DFT results

With r²SCAN molecular dynamics, we obtain for one impact of a neutral 25 eV Xe atom on Cl-Si(100)(2×1) with one Si-Cl bond on each dimer atom (straight down the normal, aimed 1.91 Å off the Si atom sitting 1.2 Å below the top and 0.14 Å off the Si atom sitting 2.5 Å below the top, slab at 0 K, depth measured downward from the host's highest atom, negative above) (remark: one trajectory, not a mean) a distance of the incident particle from the nearest target atom 67.8 fs into the simulation of 3.10 Å, a distance of the incident particle from the nearest target atom 79.7 fs into the simulation of 2.66 Å, a distance of the incident particle from the nearest target atom 95.3 fs into the simulation of 2.38 Å, a distance of the incident particle from the nearest target atom 134.3 fs into the simulation of 2.51 Å, a distance of the incident particle from the nearest target atom 282.7 fs into the simulation of 2.49 Å and a distance of the incident particle from the nearest target atom 408.7 fs into the simulation of 2.72 Å. Calculations on one impact of a neutral 25 eV Xe atom on clean (110)-oriented tungsten surface (0° off-normal, 0 K slab, initial line of flight 0.87 Å from W in the top layer and 0.84 Å from W at z = 2.1 Å, depth z positive into the slab from the outermost host atom) with r²SCAN molecular dynamics (remark: one trajectory, not a mean) yield a distance of the incident particle from the nearest target atom 60.8 fs into the simulation of 1.96 Å, a distance of the incident particle from the nearest target atom 89 fs into the simulation of 2.34 Å, a distance of the incident particle from the nearest target atom 137.9 fs into the simulation of 3.17 Å, a distance of the incident particle from the nearest target atom 161.4 fs into the simulation of 3.62 Å, a distance of the incident particle from the nearest target atom 184.9 fs into the simulation of 4.06 Å and a distance of the incident particle from the nearest target atom 231.8 fs into the simulation of 5.06 Å.